* (2×2)-O/Ru(0001) (0.25 ML, hcp hollow), Sn atom (bonded to O of the surface) of reacted SnCl4 (split into Cl3Sn (on O and Ru) and Cl (on Ru)), coverage 0.99 per nm²: RPBE ΔSCF on r²SCAN+rVV10 geometries (remark: not checked against measurements; other products may be lower) Sn 3d5/2 CLS relative to Sn coordinated to 4 Cl in an isolated SnCl₄ molecule, with the pre-adsorption surface work function added -3.16 eV
* amorphous SiO₂ bearing 4.1 OH groups per square nanometer, Sn atom (in a molecule with no bond to the surface; bonded to 4 N) of intact adsorbed Sn(NMe2)4, coverage 0.69 per nm²: HSE06 ΔSCF on r²SCAN+rVV10 geometries (remark: not checked against measurements; one small patch, and a learned potential made the glass; the surface is metastable, as it has a lower form; at best metastable, as a reacted form is lower) core-level Sn 3d5/2 binding-energy shift (relative to Sn bonded to 4 N in gaseous Sn(NMe2)4) 0.93 eV
* hydroxylated α-Al₂O₃(0001) surface with 15.3 bridging OH groups per nm², Sn atom (in F3Sn; bonded to 3 F, and to 2 O of the surface) of reacted SnF4 (split into F3HOSn (with OH from the slab, on O) and F (on Al)), coverage 0.73 per nm²: HSE06 ΔSCF on r²SCAN+rVV10 geometries (remark: not checked against measurements; other products may be lower; less sure, as electrons probably drifted into a level that the hole pulls down) Sn 3d5/2 CLS relative to Sn coordinated to 4 F in an isolated SnF₄ molecule -3.97 eV
* RuAl(110) (clean surface), Sn atom (bonded to 4 N, and to 2 Al and 2 Ru of the surface) of intact adsorbed Sn(NMe2)4, coverage 1.00 per nm²: r²SCAN ΔSCF on r²SCAN+rVV10 geometries (remark: not checked against measurements; partly dissociated, with a bond stretched by over 18%; at best metastable, as a reacted form is lower) core-level Sn 3d5/2 binding-energy shift (relative to Sn bonded to 4 N in gaseous Sn(NMe2)4, after adding the adsorbate-free surface's work function) -1.11 eV, initial-state part of the Sn 3d5/2 shift (relative to Sn bonded to 4 N in gaseous Sn(NMe2)4, after adding the adsorbate-free surface's work function) 1.23 eV, final-state (screening) part of the Sn 3d5/2 shift (relative to Sn bonded to 4 N in gaseous Sn(NMe2)4, after adding the adsorbate-free surface's work function) -2.34 eV
* gaseous bis(1-dimethylamino-2-methyl-2-propoxo)tin (Sn(dmamp)2), Sn atom (bonded to 2 O and 2 N), isolated molecule: PBEsol ΔSCF on r²SCAN+rVV10 geometries core-level Sn 3d5/2 binding-energy shift (relative to Sn bonded to 4 C in gaseous SnMe4) -0.63 eV
* clean Si(100)-p(2×2) with buckled dimers, Sn atom (in C6H18N3Sn; bonded to 3 N) of reacted Sn(NMe2)4 (split into C6H18N3Sn (on Si) and C2H6N (on Si)), coverage 0.85 per nm²: r²SCAN ΔSCF on r²SCAN+rVV10 geometries (remark: not checked against measurements; other products may be lower) core-level Sn 3d5/2 binding-energy shift (relative to Sn bonded to 4 N in gaseous Sn(NMe2)4) -0.02 eV, initial-state part of the Sn 3d5/2 shift (relative to Sn bonded to 4 N in gaseous Sn(NMe2)4) 1.50 eV, final-state (screening) part of the Sn 3d5/2 shift (relative to Sn bonded to 4 N in gaseous Sn(NMe2)4) -1.52 eV
* gaseous tetrakis(dimethylamido)tin (Sn(NMe2)4), Sn atom (bonded to 4 N), isolated molecule: r²SCAN ΔSCF on r²SCAN+rVV10 geometries core-level Sn 3d5/2 binding-energy shift (relative to Sn bonded to 4 C in gaseous SnMe4) 0.20 eV, initial-state part of the Sn 3d5/2 shift (relative to Sn bonded to 4 C in gaseous SnMe4) 0.43 eV, final-state (screening) part of the Sn 3d5/2 shift (relative to Sn bonded to 4 C in gaseous SnMe4) -0.23 eV
* clean (110) surface of molybdenum, Sn atom (bonded to 4 N, and to 2 Mo of the surface) of intact adsorbed Sn(NMe2)4, coverage 0.89 per nm²: RPBE ΔSCF on r²SCAN+rVV10 geometries (remark: not checked against measurements; at best metastable, as a reacted form is lower) core-level Sn 3d5/2 binding-energy shift (relative to Sn bonded to 4 N in gaseous Sn(NMe2)4, after adding the adsorbate-free surface's work function) -1.45 eV
* gaseous tin dichloride (SnCl2), Sn atom (bonded to 2 Cl), isolated molecule: PBEsol ΔSCF on r²SCAN+rVV10 geometries core-level Sn 3d5/2 binding-energy shift (relative to Sn bonded to 4 C in gaseous SnMe4) 2.86 eV
* gaseous tin tetrafluoride (SnF4), Sn atom (bonded to 4 F), isolated molecule: HSE06 ΔSCF on r²SCAN+rVV10 geometries core-level Sn 3d5/2 binding-energy shift (relative to Sn bonded to 4 C in gaseous SnMe4) 5.03 eV
* adsorbate-free (111) surface of CoSi₂ with Si/Co/Si as its top three atomic layers, Sn atom (in C6H18N3Sn; bonded to 3 N, and to Co and 2 Si of the surface) of reacted Sn(NMe2)4 (split into C6H18N3Sn (on Co and Si) and C2H6N (on Si)), coverage 0.91 per nm²: r²SCAN ΔSCF on r²SCAN+rVV10 geometries (remark: not checked against measurements; other products may be lower) core-level Sn 3d5/2 binding-energy shift (relative to Sn bonded to 4 N in gaseous Sn(NMe2)4, after adding the adsorbate-free surface's work function) -0.11 eV, initial-state part of the Sn 3d5/2 shift (relative to Sn bonded to 4 N in gaseous Sn(NMe2)4, after adding the adsorbate-free surface's work function) 2.38 eV, final-state (screening) part of the Sn 3d5/2 shift (relative to Sn bonded to 4 N in gaseous Sn(NMe2)4, after adding the adsorbate-free surface's work function) -2.49 eV
* bare Cu(111), Sn atom (in Br2Sn; bonded to 2 Br, and to 3 Cu of the surface) of reacted SnBr4 (split into Br2Sn (on Cu) and 2 × Br (on Cu)), coverage 1.14 per nm²: RPBE ΔSCF on r²SCAN+rVV10 geometries (remark: not checked against measurements; other products may be lower) Sn 3d5/2 CLS relative to Sn coordinated to 4 Br in an isolated SnBr₄ molecule, with the pre-adsorption surface work function added -3.87 eV